Simulation summary

We ran r²SCAN+rVV10 on H2Pb2SOI2 (Cm) and found that its calculated minimum direct energy gap is 2.251 eV.

We ran DFT (LDA) on TaSi (Pnma) (+1% uniaxial strain along [001]) and found that its average volume per atom is 14.8 Å³ per atom.

When AlHgSBr (P3m1) (with the lattice vectors of HgAlSCl) is calculated with HSE06+D3, the calculated E_gap is 1.93 eV.

When CuAuPt2 (P4mm) is calculated with PET-OMAD-S (machine-learned potential) (remark: without LO-TO splitting), the top zone-centre optical mode is 215 cm^-1.

We ran DFT (PBEsol) on CoLa2Ge (R3m) and found that its ΔEf is -0.45 eV per atom.

We ran vdW-DF-C09 on Zn2AsBr (I-42d) and found that its calculated E_gap is 1.15 eV.

We ran DFT (PBEsol) on ordered ScTe0.5Se1.5 (P1) (-4.5% equibiaxial strain in (010), other strain components zero) and found that its energy difference ΔE with respect to the unstrained lattice is 36.74 meV per atom and its average in-plane stress (σxx + σyy)/2 (tensile > 0) is -5.869 GPa.

We ran GAM on Al5In2P7 (R3m) and found that its hole eff. mass (directional harmonic avg.) is 0.478 m_e.

When Al3Cu2NiY3 (P-62m) is calculated with HSEsol, the density of states within about 0.2 eV of the Fermi energy is 0.587 states/eV per atom.

We ran SevenNet-l3i5 (machine-learned potential) on Mo2Ti (Fd-3m) and found that its average volume per atom is 17.0 Å³ per atom.

We ran DFT (PBEsol) on AlAuSe2 (P42/m) and found that its electron effective mass m* is 0.45 m_e.

We ran AM05 on MgHfPd2 (Fm-3m) and found that its density of states within about 0.2 eV of the Fermi energy is 0.576 states/eV per atom and its mean Fermi velocity ⟨vF⟩ is 6.049 10⁵ m/s.

When Ta2VSi2C5 (P3m1) is calculated with DFT (r2SCAN) (remark: without LO-TO splitting), the top zone-centre optical mode is 799 cm^-1.

We ran DFT (PBEsol) on SnVTi2 (P4/mmm) (with the lattice vectors of Ti2TaSn) and found that its intrinsic resistivity at 300 K is 65.1 micro-ohm cm.

We ran r²SCAN-L on Ta2NbAl9 (Fmmm) and found that its ΔEf is -0.39 eV per atom.

We ran MACE-MPA-0 (machine-learned potential) on Cd3AsClI2 (Pm) (with the lattice vectors of Cd3SbClI2) (remark: without LO-TO splitting) and found that its top zone-centre optical mode is 210 cm^-1.